Computed values

With r²SCAN, we obtain for FrAgGeF6 [P312] a cell parameter a of 5.912 Å and a unit-cell edge length c of 6.126 Å. Calculations on a (110) slab of AuCu2 [I4/mmm] (4.3 Å film) with HISS+SOC yield a D(E) averaged from about 0.2 eV below to about 0.2 eV above EF of 0.274 states/eV per atom. Calculations on a (10-10) slab of HfRhAs [P-62m] (5.7 Å film) with HSE (remark: doubtful: it includes the strain energy of another functional's geometry) yield an E_surf of 2.06 J m⁻². With HSE, we obtain for a neutral phosphorus vacancy defect (VP) (site 2 of 2) in Al6P2As3Sb [Pmm2] (24-atom cell) a calculated widest DOS gap near the Fermi level EF of 0.374 eV and a calculated energy of the lowest unoccupied state relative to the highest occupied state of 0.000 eV. Calculations on a neutral Hf-on-Fe antisite in MnFeHfSi2 [I-4m2] (25-atom cell) with PBEsol+DMFT yield a highest long-lived on-site d-electron moment in the paramagnetic (PM) phase of 2.303 μ_B and a largest instantaneous d-shell magnetic moment of 2.762 μ_B. Calculations on palladium at the rhodium position (PdRh) (next to 12 Rh) in YRh7 [Fm-3m] (1 in 28) with r²SCAN yield a D(E) averaged from about 0.4 eV below to about 0.4 eV above EF of 0.997 states/eV per atom. With r²SCAN, we obtain for antimony at the selenium position (SbSe) (site 2 of 2) in Zn8S3Se2Te3 [Pm] (1 in 4) (remark: doubtful) a M_tot per cell of 0.333 μ_B and a largest atomic spin magnetic moment of 0.089 μ_B. Calculations on Ta3Cr [P4/mmm] with optPBE-vdW yield a D(E) averaged from about 0.4 eV below to about 0.4 eV above EF of 1.216 states/eV per atom. Calculations on a (11-20) slab of Ag4Al3 [R3m] (7.3 Å film) with HSE (remark: doubtful: it includes the strain energy of another functional's geometry) yield an E_surf of 0.93 J m⁻². Calculations on a (001) slab of Sc2SbS [Pnma] (13.1 Å film) with vdW-DF-cx yield a workfunction of 1.56 eV. With PET-MAD-S 1.6 (machine-learned potential), we obtain for Ca5AuZn4 [P4/mmm] a formation energy of -0.36 eV atom⁻¹. Calculations on a (11-20) slab of TiCrC [R3m] (7.4 Å film) with r²SCAN yield a D(E) averaged from about 0.2 eV below to about 0.2 eV above EF of 0.672 states/eV per atom.